formula & symmetry & functional & remark & top optical phonon [cm-1] \\
\hline
InGaS₂ & C2/c & PBEsol & without LO-TO splitting & 376 \\